First-principles data

When ScGaO<sub>3</sub> (R-3c, No. 167) is calculated with MACE-MPA-0+D3(BJ) (machine-learned potential), the lowest optical phonon at the zone centre (negative if imaginary) is -252.3 cm⁻¹. We ran PBEsol on palmierite-type Sr<sub>3</sub>V<sub>2</sub>O<sub>8</sub> ((0001) biaxial strain, ε = -3.6%) (remark: doubtful: two programs disagree under PBEsol) and found that its lowest optical phonon at the zone centre (negative if imaginary) is -27.10 cm⁻¹. We ran SevenNet-l3i5 (machine-learned potential) on Pb<sub>4</sub>ZnCuO<sub>6</sub> (C2/m, No. 12) (remark: doubtful: it relaxed to a cell whose proportions differ from the given one's by over 8%) and found that its lowest optical phonon at the zone centre (negative if imaginary) is -179.3 cm⁻¹. When alpha-SrSiO<sub>3</sub> (under biaxial strain of +1.6% in the (100) plane, other dimensions fixed) is calculated with PET-OMAD-S (machine-learned potential), the lowest optical phonon at the zone centre (negative if imaginary) is 78.14 cm⁻¹.